Simulation summary

Crystal & Symmetry & System & Theory & Remark & Result \\
\hline
monoclinic HfO2 & P21/c & Mn on Hf's site, net spin 3 μB at charge 0 and 4 μB at charge -1 & HISS & the host also self-traps holes; such barriers missed their lab check, and real ones can be far lower & E$_{b}$,p (classical, CC diagram, q = -1 before capture) 0.16 eV; Marcus-theory energy barrier to hole capture, initial charge -1 0.09 eV \\
Zr & P63/mmc & O trapped at a vacancy, O next to 5 Zr, including the vacancy's formation, O taken from H2O with release of H2 & PBEsol on rescaled r2SCAN geometries & not checked against measurements; a site further from the vacancy may bind it more & solution energy without ZPE correction -0.93 eV; energy of solution corrected for zero-point vibrations using r2SCAN frequencies -1.15 eV \\
first transition state in the aqueous cleavage of the Si-O bond of Si(OH)2F-OSiH3 (a cluster model of SiO2) by F⁻ with NH4⁺ & - & 3 further explicit waters, etchant at 1 mol/L, its parts already together, associative path; at this point: Si-F forms & ωB97M-V/SMD//B3LYP-D4 & - & Wiberg bond order between the central Si and the leaving O 0.72; IAO-derived charge of the silicon center 1.96 e; q$_{IAO}$(leaving O) -1.02 e; Si-F WBO (bond being formed) 0.17 \\
amorphous-phase MgAl$_{2}$O$_{4}$ & - & reaction Mg-O + H2O → Mg-OH + H-O of one molecule with one Mg-O bond, at one 2.08 Å bond picked as typical, with the attacked Mg bonded to 5 O, and the leaving O to 1 Al and 3 Mg at angles of 89°, 109° and 128° to the bond & PBE0-D3(BJ) on r2SCAN+rVV10 geometries & not checked against measurements; a learned potential made the glass; other bonds change too; the search is unsure in glasses with a metal & energy of the molecular precursor state relative to the gas-phase molecule plus the empty glass 0.38 eV \\
CH$_{2}$C(C)C* dissociation to CHC(C)C* + H* at the (111) surface of nickel & - & - & RPBE//rev-vdW-DF2 & not checked against measurements & ΔE$_{rxn}$ (species adsorbed separately) 0.80 eV \\
amorphous In-Ga-Zn oxide (In:Ga:Zn = 1:4:1) & - & O atom (bonded to 3 Ga; 2.63 Å from the defect) at interstitial H (charge -1; as a hydroxyl; nearest metals Ga at 2.4 Å, Zn at 2.5 Å, Zn at 2.5 Å, Ga at 2.8 Å and In at 3.0 Å) & HSE06 on r2SCAN geometries & such values missed their lab check; a learned potential made the glass; it may ionize in a larger cell; metals trap two of the electrons, and in HSE06 such forms are almost never as stable as charge +1 & NQCC C_Q for ¹⁷O 4.76 MHz \\
the reaction Mo(CH3C(CH2)(CH3)N)((CH3)3CN)* → Mo((CH3)3CN)* + CH3C(CH2)(CH3)N* on Mo(110) & - & - & harmonic transition-state theory on rev-vdW-DF2 & this method missed its lab check on barriers; a bond is so stretched that an adsorbate may be little more than its pieces; a ligand is bound by another atom than usual; the saddle has no imaginary mode on a rigid slab; the barrier may be too low, as DFT didn't follow the whole path & log10 of the reverse rate constant in s⁻¹ at 300 °C, per site at unit coverages 6.1 \\
Si(100)-(2×1), with one OH and one H on each dimer, and every OH on the same side of the row & - & etch step (*Si)2(*SiH)Si(OH) + HF(g) → (*Si)2SiF(OH) + *SiH2 (HF breaking the Si-Si dimer bond), 1.18 nm² cell & r2SCAN+rVV10 & not checked against measurements & adsorption energy of the unreacted molecule (negative = exothermic) -0.73 eV; energy change from the separated reactants to the product -1.52 eV \\
amorphous InGaZnO4 of low density (5.53 g/cm³) & - & Ga atom (bonded to 4 O; 2.49 Å from the defect) at an O vacancy holding one H (charge +1; as H on metal; the missing O was bonded to 1 In and 2 Ga; nearest metals Ga at 1.7 Å, In at 2.2 Å, Ga at 2.5 Å, Zn at 3.0 Å and Ga at 3.5 Å) & r²SCAN & such values missed their lab check; a learned potential made the glass & nuclear quadrupole coupling constant C_Q of ⁷¹Ga 18.6 MHz; asymmetry η$_{Q}$ of the quadrupole coupling tensor 0.40 \\
unsupported (110) thin film of fluorite-structured CeO$_{2}$ (Fm-3m) with 8 cation layers & - & with 1 H2O taken up on each face per 42 Å² cell & one-shot HSE06 on r2SCAN+rVV10 orbitals and geometries & not checked against measurements; sensitive to the arrangement of H; the k-mesh can miss a band edge & IP (surface with the higher vacuum level) 6.82 eV; ionisation potential referenced to the lower of the two faces' vacuum levels 6.77 eV \\
LuNi2Ge2 & I4/mmm & - & r2SCAN + Boltzmann transport & this method missed its lab check & phonon-limited electrical resistivity along a at 295 K 30.5 micro-ohm cm; electron-phonon resistivity at 295 K along [001] 15.6 micro-ohm cm; phonon-limited electrical resistivity at 295 K, averaged over directions 23.1 micro-ohm cm \\
dissociation of adsorbed Ru(C$_{2}$H$_{4}$)Cl(CO)$_{3}$ into adsorbed RuCl(CO)$_{3}$ and C$_{2}$H$_{4}$ on the Al-terminated RuAl(100) surface & - & - & rev-vdW-DF2 & further bonds break past the saddle & stretched Ru-C bond length in the TS geometry (bond breaking) 3.22 Å; magnitude of the TS imaginary frequency with the slab atoms held fixed 99 cm⁻¹; net adsorbate charge at the transition state from Bader analysis -3.15 e; zero-point energy correction to the forward activation energy -0.11 eV \\
amorphous indium gallium zinc oxide with an atomic ratio of In:Ga:Zn = 4:1:1 & - & In atom (bonded to 6 O; to 5 O without the defect; 2.60 Å from the defect) at interstitial H (charge -1; as a hydroxyl; nearest metals Zn at 2.3 Å, In at 2.5 Å, In at 2.6 Å, In at 2.6 Å and In at 2.8 Å) & LAK on r2SCAN geometries & such values missed their lab check, which had only other elements; a learned potential made the glass; it may ionize in a larger cell; metals trap two of the electrons, and in HSE06 such forms are almost never as stable as charge +1 & ¹¹⁵In C_Q -268 MHz \\
SiH$_{2}$F$_{2}$ on the Ni/Si-terminated NiSi(010) surface (b < a < c setting) & - & - & rev-vdW-DF2 & this method missed its lab check on binding energies & harmonic Gibbs free energy of adsorption at 10 Pa and 200 °C 0.41 eV; harmonic Gibbs free energy of adsorption at 10 Pa and 300 °C 0.67 eV; harmonic Gibbs free energy of adsorption at 10 Pa and 400 °C 0.92 eV \\
amorphous In-Zn-O with In:Zn = 1:3 & - & O atom (neighbours Zn at 1.91 Å (which has 4 O), Zn at 1.92 Å (3 O), Zn at 1.98 Å (4 O), Zn at 2.03 Å (4 O); 2.33 Å from the defect) with the most spin in its sphere at an O vacancy holding two H (charge +1; as two H on metals; the missing O was bonded to 1 In and 3 Zn; nearest metals In at 1.9 Å, Zn at 2.1 Å, Zn at 2.2 Å, Zn at 2.4 Å and In at 3.3 Å) & r²SCAN & a learned potential made the glass; the structure isn't a minimum in HSE06; this form is never the stable one in HSE06 & s-orbital spin population in the atom's PAW sphere 0.005 electrons; p component of the local spin magnetization in the PAW sphere 0.211 electrons \\
Si–Ge bond oxidation in SiH(OH)$_{2}$-GeH$_{3}$ (SiGe cluster model) by aqueous H$_{2}$O$_{2}$ & - & 3 further explicit waters, etchant at 1 mol/L, multistep oxidation & ωB97M-V/C-PCM//B3LYP-D4 & this method missed its lab check; in ωB97M-V/SMD it lies below a neighboring minimum, so is no barrier from that side & Gibbs free energy difference ΔG at 25 °C of transition state 1 (Si-O formation accompanied by H transfer) with respect to the sum of the isolated reactants 72.5 kJ/mol; G(TS2, 2 H transfers) − G(separated reactants) at 25 °C 78.2 kJ/mol \\
gaseous SnOI & - & name: iodooxotin & CCSD(T)//ωB97X-D3(BJ) & not checked against measurements; probably a little low, as the bonds to iodine come out too short & vertical electron affinity 3.05 eV; vertical detachment energy (VDE) of the anion 3.64 eV \\
Rh adatom on the (110) surface of fcc Rh & - & ideal cut & PBEsol & the same calculation in r2SCAN missed its lab check & hopping barrier along [$\bar{1}$10] 0.59 eV; diffusion activation energy (formation + migration) along [$\bar{1}$10] 1.21 eV; migration barrier perpendicular to [$\bar{1}$10] 0.88 eV; sum of the formation and migration energies for diffusion across [$\bar{1}$10] 1.50 eV \\
aqueous cleavage of the Si-H bond of Si(SiH3)(NH2)(OH)-H (a cluster model of silicon with nitrogen) by F⁻ & - & 3 further explicit waters, etchant at 1 mol/L, an alternative to the lowest path found, associative path & PBE0-D3(BJ)/SMD//B3LYP-D4 & this method missed its lab check & Δ‡G at 25 °C (greatest increase from the reactants or any preceding local minimum) 77.3 kJ/mol \\
gas-phase oxidative addition of CH$_{3}$OH to Ru(C$_{6}$H$_{6}$) to form RuH(C$_{6}$H$_{6}$)(CH$_{3}$O) & - & - & PBE0-D3(BJ)//ωB97X-D3(BJ) (ωB97X-V for some structures) & the same calculation in ωB97M-V missed its lab check on activation energies & ΔH‡(298 K) relative to separated reactants on the triplet surface 26.5 kJ/mol \\
reaction H$_{2}$O + Si(OH)$_{3}$(OSiH$_{3}$) → SiH$_{3}$(OH) + Si(OH)$_{4}$ in aqueous solution & - & undissociated molecules at 1 mol/L in pure water, no explicit solvent & DLPNO-CCSD(T)/CBS//B3LYP-D4 plus ωB97M-V/SMD solvation & checked against only a few measurements & ΔG of reaction (25 °C) 7.1 kJ/mol \\
amorphous indium gallium zinc oxide with an atomic ratio of In:Ga:Zn = 3:1:2 & - & Ga atom (bonded to 4 O; 3.06 Å from the defect) at interstitial H (charge +1; as a hydroxyl; nearest metals Zn at 2.2 Å, Ga at 2.5 Å, Ga at 2.8 Å, Zn at 2.8 Å and In at 3.0 Å) & LAK on r2SCAN geometries & such values missed their lab check; a learned potential made the glass; the sign means little, as η is near 1 & nuclear quadrupole coupling constant C_Q of ⁷¹Ga 11.1 MHz \\
bare monoclinic WO$_{3}$(001) substrate & - & ordered monolayer of the amine C18H39N (R-NH2 → RNH2*, R = octadecyl), 3.69 molecules per nm², 2 per cell & rev-vdW-DF2 & this kind of calculation missed its lab check; such tilts were far too large & mean polar angle of the tail axes w.r.t. the surface normal 49.5 ° \\
P-doped silica glass (PSG, atomic P/Si = 1/8, Si$_{32}$P$_{4}$O$_{74}$ supercell) & - & reaction P=O + NH3 → P(NH2)-OH of one molecule with one P=O bond, at one 1.46 Å bond picked as typical, with the attacked P bonded to O at 1.46, O at 1.55, O at 1.57 and O at 1.57 Å, and the double bond's O to 1 P & PBE0-D3(BJ) on r2SCAN+rVV10 geometries & the glass is a bond-switching model & theoretical electronic gap of the cell at k = 0 before the gas molecule enters 7.85 eV; theoretical Γ–Γ gap of the periodic cell at the reactant-complex geometry 7.72 eV; theoretical electronic gap of the cell at k = 0 in the transition state (TS) 6.89 eV; theoretical cell bandgap at the Γ point after the reaction 7.63 eV \\